{"formula": "ScRhGe", "sg": "P-62m, #189", "xc": "SevenNet-l3i5 (machine-learned potential)", "energy of formation [eV per atom]": -1.0}